r2SCAN+rVV10 run on MnCrVGe (110) surface (F-43m, cubic), 4.1 Å thick film (remark: doubtful) finished: E_vac − EF = 4.44 eV
r2SCAN+rVV10 run on Zn5Mn2 (001) surface (C2/c, monoclinic), 10.2 Å thick film (remark: not the ground state) finished: E_vac − EF = 3.95 eV
AM05 run on Zn2CuY3Mg3 (10-10) surface (P-62m, hexagonal), 19.2 Å thick film finished: E_vac − EF = 2.37 eV
GAM run on BaCaAg2Zn2 (P-3m1), (11-20) surface, 4.7 Å film finished: E_vac − EF = 3.09 eV
r2SCAN meta-GGA run on Pd2CoFe (100) surface (I4/mmm, tetragonal), 5.6 Å thick film finished: E_vac − EF = 4.60 eV
DFT (PBEsol) run on SnNi2Y2, slab cut parallel to the (100) plane, approximately 7 Å thick, indexed in the unit cell of the ordered structure finished: E_vac − EF = 3.18 eV
HSE06 hybrid DFT run on InIr2Mg (110) surface (Fm-3m, cubic), 11.1 Å thick film finished: E_vac − EF = 4.55 eV
r2SCAN meta-GGA run on La3PSe2 (C2/m), (010) surface, 6.4 Å film (remark: doubtful) finished: E_vac − EF = 2.53 eV